Computed values

amorphous indium zinc oxide with an atomic In:Zn ratio of 5:1, In atom (bonded to 5 O at 2.06 to 2.21 Å) (the lower in coupling of 2 such), undefected host, quenched structure no. 5 by LAK on r²SCAN geometries (remark: such values missed their lab check, which had only other elements; a learned potential made the glass) => ¹¹⁵In NQCC (C_Q) 207 MHz
amorphous In-Ga-Zn oxide (In:Ga:Zn = 3:2:1), In atom (bonded to 5 O; to 4 O without the defect; 3.42 Å from the defect) at an O vacancy (charge +2; the missing O was bonded to 2 In, 1 Ga and 1 Zn; nearest metals Ga at 2.0 Å, In at 2.1 Å, Zn at 2.2 Å, In at 2.2 Å and In at 3.4 Å) by r2SCAN meta-GGA (remark: such values missed their lab check, which had only other elements; a learned potential made the glass; the sign means little, as η is near 1) => ¹¹⁵In NQCC (C_Q) -300 MHz, asymmetry parameter of the nuclear quadrupole interaction 0.95